## Al₂AsGa₃P₄ (space group No. 160)
LAK results
hole mass (harmonic mean over directions): 0.295 m_e

## C12H14Cl2N2O8 (space group P-1)
rVV10 results
remark: doubtful
hole mass (harmonic mean over directions): 8.868 m_e